First-principles data

We ran rev-vdW-DF2 on a bilayer of GaSe-type Ga2SSe (S-Ga-Ga-Se from the bottom) midway between AbbA BccB and AbbA CaaC stacking (sites lettered from the bottom, anions in capitals) (remark: not checked against measurements; sensitive to the choice of valence shells) and found that its energy relative to AbbA BccB stacking is 15.36 meV per unit cell and its interlayer spacing between the facing atomic planes is 3.290 Å.
We ran DFT-LDA on a parallel bilayer of GaSe-type AlS on GaS in AbbA AbbA stacking (sites lettered from the bottom, anions in capitals, strained to a common lattice) (remark: not checked against measurements) and found that its energy relative to AbbA BccB stacking is 47.95 meV per unit cell, its interlayer spacing between the facing atomic planes is 3.713 Å and its electrostatic potential step (vacuum above minus below) is 9.7 mV.
When a bilayer of GaSe-type Ga2SSe (Se-Ga-Ga-S from the bottom) on GaSe midway between AbbA BccB and AbbA CaaC stacking (sites lettered from the bottom, anions in capitals, strained to a common lattice) is calculated with r2SCAN+rVV10 (remark: not checked against measurements), the energy relative to AbbA BccB stacking is 12.74 meV per unit cell, the interlayer spacing between the facing atomic planes is 3.435 Å and the electrostatic potential step (vacuum above minus below) is -221.1 mV.
We ran DFT-LDA on a bilayer of GaSe-type In2SSe (S-In-In-Se from the bottom) in AbbA AbbA stacking (sites lettered from the bottom, anions in capitals) (remark: not checked against measurements) and found that its energy relative to AbbA BccB stacking is 79.01 meV per unit cell, its interlayer spacing between the facing atomic planes is 3.656 Å and its electrostatic potential step (vacuum above minus below) is 416.6 mV.
We ran rev-vdW-DF2 on a bilayer of GaSe-type GaInSe2 (Se-In-Ga-Se from the bottom) on GaSe-type GaInSe2 (Se-Ga-In-Se from the bottom) midway between AbbA BccB and AbbA CaaC stacking (sites lettered from the bottom, anions in capitals) (remark: not checked against measurements; sensitive to the choice of valence shells) and found that its energy relative to AbbA BccB stacking is 15.86 meV per unit cell and its interlayer spacing between the facing atomic planes is 3.196 Å.